With DFT (r2SCAN), we obtain for Zn$_{3}$CdAl$_{2}$P$_{2}$N$_{8}$ [No. 1] an orientationally averaged effective hole mass (harmonic average) of 1.162 m₀.

Calculations on YTeF [No. 186] with GLLB-SC yield an orientationally averaged effective hole mass (harmonic average) of 0.648 m₀.